We ran PBEsol ΔSCF on r2SCAN+rVV10 geometries on a C atom (bonded to 3 H and C; one of 2 alike) of intact adsorbed ZnEt2 on a-HfO2 (6.7 F/nm²) (coverage 0.84 per nm²) (remark: not checked against measurements; one small patch, and a learned potential made the glass; the surface is metastable, as it has a lower form; a bond of the surface opens) and found that its ΔBE(C 1s) relative to the C bonded to 3 H and C in gaseous diethylzinc is -0.44 eV. When a C atom (in C2H6NSi; bonded to 3 H and N) of the adsorbed product of the step O-SiH(NMe2)2* → O-SiH(NMeCH2)* + HNMe2 (earlier: SiH(NMe2)3 binds at O-H and loses NMe2 as HNMe2) on a-SiO2 functionalized with OH at 4.1 groups/nm² (coverage 0.69 per nm²) is calculated with PBEsol ΔSCF on r2SCAN+rVV10 geometries (remark: not checked against measurements; one small patch, and a learned potential made the glass; the surface is metastable, as it has a lower form; the product may have lower forms), the C 1s core-level shift relative to C bonded to 3 H and N in gas-phase SiH(NMe2)3 is 0.22 eV. We ran HSE06 ΔSCF on a C atom (bonded to 1 N at 1.43 Å and 3 C at 1.64 to 1.69 Å; bonded to the added N; 0.9 Å into the 4H-SiC from the interface at the Si face (0001) of 4H-SiC) at a regular C-C bond with added NH (charge 0; 0.1 Å into the 4H-SiC from the interface at the Si face (0001) of 4H-SiC) in a stack of SiO2 on the polar faces of 4H-SiC (model 4) (remark: atoms' shifts narrowly missed their lab check; one small model of the interface; a bond of the stack has broken; the named bond stays whole, and another breaks) and found that its C 1s XPS peak shift toward higher binding energy relative to the mean line inside defect-free 4H-SiC is 3.65 eV. We ran PBEsol ΔSCF on r2SCAN+rVV10 geometries on a C atom (in C6H18N3Ti; bonded to 3 H and N; one of 6 alike) of the adsorbed product of the step O-H* + Ti(NMe2)4 → O-Ti(NMe2)3* + HNMe2 on hydroxylated (-111) surface of monoclinic ZrO2 with 4.5 bridging OH groups per nm² (coverage 0.75 per nm²) (remark: not checked against measurements; the product may have lower forms) and found that its C 1s core-level shift vs. C bonded to 3 H and N in gas-phase Ti(NMe2)4, averaged over 8 such atoms is -0.85 eV.